We ran r2SCAN on Ba8Sr8Ca7GdTaMo7O48 in P1 and found that its cell volume per atom is 14 Å^3/atom.
When the (100) surface of Rb9Cu9W2S13 in P21 is calculated with r2SCAN, the surface energy σ is 0.0 J/m^2.
We ran r²SCAN+rVV10 on Ba8Pd2Au3 in C2/m (remark: the magnetic order is undecided) and found that its magnetic moment per atom is 0.1 μ_B/atom.
When TaNb5Se8 in Pm is calculated with r2SCAN, the bulk modulus B is 78 GPa.
We ran r2SCAN on CaCu3Al2 in P6/mmm and found that its theoretical density is 4.90 g/cc, its energy relative to competing phases is 21 meV/atom, its E_coh is 3.78 eV per atom and its density of states at the Fermi level is 0.35 per eV per atom.
When SrO in P-3m1 is calculated with r2SCAN, the magnetic moment per atom is 0.0 μ_B/atom.
We ran r2SCAN on Ti4Au4C3 in R-3m and found that its ΔHf is -0.6 eV per atom.
We ran r²SCAN+rVV10 on ZnIn16Al14SiP32 in P1 and found that its magnetic moment per atom is 0.0 μ_B/atom.
When HgF2·H2O in P-1 is calculated with r²SCAN+rVV10, the ΔHf is -1.4 eV per atom.
When ordered CoGe0.5Si0.5 (010) in P21 (NSP calculation) is calculated with r2SCAN, the surface energy σ is 1.7 J/m^2.
When NaBaLaWO6 in Pc is calculated with HSE06, the theoretical direct gap Eg^dir is 4.92 eV, the theoretical density is 6.78 g/cc and the energy relative to competing phases is 2 meV/atom.
When the (100) surface of Nb7Mo2O9 in P4/mmm is calculated with r2SCAN, the surface energy σ is 1.7 J/m^2.
We ran r²SCAN+rVV10 on Sr2Ca2Ge2S3 in R-3m and found that its cell volume per atom is 25 Å^3/atom.
We ran r2SCAN on BaPtGa (0001) in P-6m2 and found that its E_vac − EF is 1.8 eV.
We ran r²SCANh on Ca23PbW7PoO48 in P1 and found that its theoretical energy band gap is 2.9 eV.
When BiAlSe3 in Ama2 is calculated with HSE06, the theoretical direct gap Eg^dir is 2.48 eV.